DFT results

Within r²SCAN, MnCo4Ni (P2/m) (on the lattice of MnCo4Pd) is found to have a mean density of states in a window of roughly ±0.2 eV centred on EF of 0.666 states/eV per atom, an electron spin polarization in an energy window around EF of -57.86 % and a largest local spin magnetic moment μ_spin of 3.711 Bohr magnetons.

NiRuGe2 (No. 11) was studied in HISS+SOC, where its mean density of states in a window of roughly ±0.2 eV centred on EF equals 0.246 states/eV per atom.

Within MS-B86bl, CrRh4 (No. 87) is found to have a mean density of states in a window of roughly ±0.2 eV centred on EF of 0.932 states/eV per atom, an electron spin polarization in an energy window around EF of 25.44 % and a largest local spin magnetic moment μ_spin of 2.575 Bohr magnetons.

La2ZrO2 (No. 139) was studied in AM05, where its mean density of states in a window of roughly ±0.2 eV centred on EF equals 1.585 states/eV per atom.

Within r²SCAN-L, IrCo8 (No. 139) (at 4 GPa) is found to have a mean density of states in a window of roughly ±0.2 eV centred on EF of 1.107 states/eV per atom, an electron spin polarization in an energy window around EF of -59.70 % and a largest local spin magnetic moment μ_spin of 1.711 Bohr magnetons.

Within PBEsol+SOC, Co2PtNi3 (No. 156) (-1.2% biaxial strain parallel to (0001)) is found to have a mean density of states in a window of roughly ±0.2 eV centred on EF of 1.226 states/eV per atom, a largest local spin magnetic moment μ_spin of 1.744 Bohr magnetons and a highest atom-resolved orbital moment mL in absolute value of 0.081 Bohr magnetons.

PtAg3 (No. 194) (relaxed from Cmcm) was studied in HSE12+SOC, where its mean density of states in a window of roughly ±0.2 eV centred on EF equals 0.249 states/eV per atom and its E − E(I4/mmm) equals 138.6 meV/atom.

Within r²SCAN+rVV10, NiWAs2 (P63/mmc) is found to have a mean density of states in a window of roughly ±0.2 eV centred on EF of 0.293 states/eV per atom.

CaLaGaPb (No. 38) was studied in vdW-DF3-opt1, where its mean density of states in a window of roughly ±0.2 eV centred on EF equals 0.590 states/eV per atom and its ⟨vF⟩ equals 3.051 10⁵ m/s.

Hf4GaGeC2 (No. 187) was studied in r²SCAN, where its mean density of states in a window of roughly ±0.2 eV centred on EF equals 0.321 states/eV per atom.

Within r²SCAN, IrCu6 (No. 166) (+1% uniaxial strain parallel to [0001]) is found to have a mean density of states in a window of roughly ±0.2 eV centred on EF of 0.377 states/eV per atom, a strain energy of 0.963 meV/atom and an axial stress under uniaxial loading (tensile positive) of 2.729 GPa.

Ca2AgPd3Al4 (No. 115) was studied in r²SCAN, where its mean density of states in a window of roughly ±0.2 eV centred on EF equals 0.520 states/eV per atom.